DFT results

HISS run on near-interface V_Mo in a-HfO₂/1L MoS₂, 3.1 Å into the 2D MoS₂ monolayer from interface 2, 6 S nearest neighbours (remark: one site in one model; shallow levels aren't counted; the carrier is trapped on other atoms nearby; a broken-symmetry spin state) finished: stable charge with the Fermi level at the VBM of monolayer MoS2 = 4 e, stable charge with the Fermi level at the CBM of monolayer MoS2 = -2 e